First-principles data

AgSc2In [P4/mmm] (on the lattice of MgSc2In) was studied in PET-OMat-S (machine-learned potential), where its lowest optical phonon at the zone centre (negative if imaginary) equals 67.45 cm⁻¹.
CaICl [C2/m] was studied in vdW-DF3-opt1, where its energy of formation equals -2.32 eV per atom.